Computed values

[r2SCAN + SOC] Ca3Ga4O9 in Cmm2, conduction electrons: Seebeck coefficient S at T = 600 K and doping concentration 1e+18 cm⁻³ = -460 uV/K, Seebeck coefficient S at T = 600 K and doping concentration 1e+19 cm⁻³ = -266 uV/K, Seebeck coefficient S at T = 600 K and doping concentration 1e+20 cm⁻³ = -102 uV/K
[r2SCAN + SOC] PbSn3Te4 in Cmmm, conduction electrons (remark: The undoped crystal's own electrons and holes change the coefficient by 10 μV/K or more up to 10¹⁹ per cm³ at 300 K, up to 10¹⁹ at 600 K and up to 10²⁰ at 900 K, and the second set's often at heavier doping and lower temperature too. Those values, of which some even have their sign reversed, hang on the gap, and on giving electrons and holes the same relaxation time. r2SCAN usually makes a gap too narrow. HSE06 gives these bands a gap of 0.05 eV): Seebeck coefficient S at T = 600 K and doping concentration 1e+18 cm⁻³ = 38 uV/K, Seebeck coefficient S at T = 600 K and doping concentration 1e+19 cm⁻³ = -64 uV/K, Seebeck coefficient S at T = 600 K and doping concentration 1e+20 cm⁻³ = -149 uV/K, Seebeck coefficient S at T = 600 K and doping concentration 1e+21 cm⁻³ = -93 uV/K